First-principles data

Q: What does DFT-PBEsol give for C2ScTa in Pmmn (uniaxial [100] strain of -2%)?
A: The density of states within about 0.2 eV of the Fermi energy is 0.150 states/eV per atom, the ΔE vs. the undeformed cell is 6.617 meV/atom and the σ_uniaxial (tensile > 0) is -9.103 GPa.

Task: estimate the DFT (LDA) result for AlIn2P2Sb in P-3m1.
Answer: density of states within about 0.2 eV of the Fermi energy 0.394 states/eV per atom

Q: What does GLLB-SC give for calcite-type BInO3 (uniaxial [1-100] strain of +1%) (remark: doubtful)?
A: The hole conductivity effective mass (directional harmonic mean) is 1.801 m_0.

Task: estimate the PET-MAD-S 1.6 (machine-learned potential) result for CRu6Sc2 in Fm-3m.
Answer: C11 153.6 GPa, C12 236.7 GPa and C44 82.30 GPa

Q: What does PET-OMat-S (machine-learned potential) give for Al6HfY3Zn2 in R3m?
A: The shear modulus (VRH average) is 62.47 GPa, the Young's modulus (Voigt–Reuss–Hill average) is 149.6 GPa, the C11 is 167.4 GPa, the C12 is 39.04 GPa, the C13 is 41.49 GPa and the C33 is 162.8 GPa.

Task: estimate the TASK result for I3Si in R-3.
Answer: computed electronic band gap 4.21 eV

Task: estimate the sX-LDA result for AlAsGaP in Pmm2 (under biaxial strain of -2% in the (001) plane).
Answer: computed E_g^dir 1.817 eV

Task: estimate the rVV10 result for C5H10CdN4O4S2 in P2_12_12_1 (at a pressure of 4 GPa) (remark: doubtful).
Answer: hole conductivity effective mass (directional harmonic mean) 3.649 m_0